First-principles data

1. LiB3O2N2 (space group P2_1/m, no. 11): DFT-HSE06 calculated minimum direct energy gap 4.12 eV, density 1.96 g/cm³, E_hull (compound itself excluded from the hull) 123 meV/atom
2. InGe2P (space group Cm): r2SCAN, of the electrons alone, at long wavelengths Δn 0.135, index of refraction 3.609